formula  space group  method  result
Zn$_{4}$Au$_{2}$Sc  P4$_{2}$/mnm, tetragonal  r2SCAN meta-GGA  average QTAIM charge of Sc 1.66 e; average QTAIM charge of Au -1.31 e; average QTAIM charge of Zn 0.24 e
NbSiSb  P4/nmm, tetragonal  r2SCAN meta-GGA  average QTAIM charge of Nb 0.91 e; average QTAIM charge of Si -0.41 e; average QTAIM charge of Sb -0.50 e
monoclinic InVP2O8  #12  r2SCAN+U  average QTAIM charge of In 2.11 e; average QTAIM charge of V 2.05 e; average QTAIM charge of P 3.89 e; average QTAIM charge of O -1.49 e
Sn$_{2}$AuRhLa  P4/nmm, tetragonal  r2SCAN meta-GGA  average QTAIM charge of La 1.60 e; average QTAIM charge of Rh -1.16 e; average QTAIM charge of Au -0.88 e; average QTAIM charge of Sn 0.22 e